Cs2ZrCl6 [P-3m1], +1% uniaxial strain along [1-100] by PET-OMAD-S (machine-learned potential) => energy relative to the unstrained cell 0.223 meV/atom, uniaxial stress, positive in tension 0.235 GPa
Rh4Sn3Pb5 [P-43m], +1.2% uniaxial strain along [110] by PBEsol => energy relative to the unstrained cell 0.282 meV/atom, uniaxial stress, positive in tension 0.472 GPa